Simulation summary

formula & symmetry & functional & result \\
\hline
Hf$_{3}$TaMn$_{8}$ & No. 1 & r²SCAN & nearest neighbours (Mn–Mn) 2.48 Å; nearest neighbours (Ta–Mn) 2.86 Å; nearest neighbours (Hf–Mn) 2.88 Å \\
C$_{8}$H$_{20}$N$_{6}$S$_{2}$ & No. 9 & r2SCAN+rVV10 & nearest neighbours (H–N) 1.01 Å; nearest neighbours (C–H) 1.09 Å; nearest neighbours (C–N) 1.33 Å; nearest neighbours (C–S) 1.72 Å \\
Y2RhAl4Ge2 & I4/mmm & r²SCAN & nearest neighbours (Rh–Al) 2.48 Å; nearest neighbours (Al–Ge) 2.80 Å; nearest neighbours (Y–Ge) 2.97 Å \\
Y8PdAu2 & C2/m & r²SCAN & nearest neighbours (Y–Au) 2.86 Å; nearest neighbours (Y–Pd) 2.96 Å \\
Pt$_{3}$Ag$_{4}$ & No. 12 & r²SCAN & nearest neighbours (Pt–Pt) 2.73 Å; nearest neighbours (Ag–Ag) 2.80 Å \\
Y4GaI5 & C2/m & r2SCAN+rVV10 & nearest neighbours (Y–Ga) 2.74 Å; nearest neighbours (Y–I) 3.09 Å \\
La2Pd2SiAs & P-6m2 & r²SCAN & nearest neighbours (Pd–As) 2.50 Å; nearest neighbours (Pd–Si) 2.50 Å; nearest neighbours (La–Pd) 3.25 Å \\
U$_{2}$CmO$_{6}$ & No. 9 & r2SCAN+U & nearest neighbours (U–O) 2.09 Å; nearest neighbours (Cm–O) 2.40 Å \\
Ag2Au2Zn & C2/c & r²SCAN & nearest neighbours (Au–Zn) 2.76 Å; nearest neighbours (Ag–Ag) 2.81 Å \\
Rb3NpSb3Se8 & R-3m & r2SCAN+rVV10 & nearest neighbours (Np–Se) 2.83 Å; nearest neighbours (Sb–Se) 2.88 Å; nearest neighbours (Rb–Se) 3.41 Å \\
Pt$_{5}$Ag$_{7}$ & No. 6 & r²SCAN & nearest neighbours (Ag–Ag) 2.74 Å; nearest neighbours (Pt–Pt) 2.74 Å \\
V3O7 & P1 & r2SCAN+U+rVV10 & nearest neighbours (V–O) 1.55 Å \\
Ca3Pd2Zn2As4 & P-3m1 & r²SCAN & nearest neighbours (Pd–As) 2.42 Å; nearest neighbours (Zn–As) 2.54 Å; nearest neighbours (Ca–As) 3.03 Å; nearest neighbours (Ca–Pd) 3.19 Å \\
Rb$_{4}$Cu$_{3}$Br$_{10}$ & No. 139 & r2SCAN+U+rVV10 & nearest neighbours (Cu–Br) 2.54 Å; nearest neighbours (Rb–Br) 3.40 Å \\
Sr$_{3}$In$_{2}$Sn$_{2}$ & No. 71 & r²SCAN & nearest neighbours (In–In) 2.75 Å; nearest neighbours (In–Sn) 2.86 Å; nearest neighbours (Sr–Sn) 3.48 Å; nearest neighbours (Sr–In) 3.49 Å \\
Y$_{2}$MoCoSi$_{2}$C & No. 8 & r²SCAN & nearest neighbours (Co–C) 1.82 Å; nearest neighbours (Mo–C) 1.92 Å; nearest neighbours (Co–Si) 2.32 Å; nearest neighbours (Y–C) 2.58 Å \\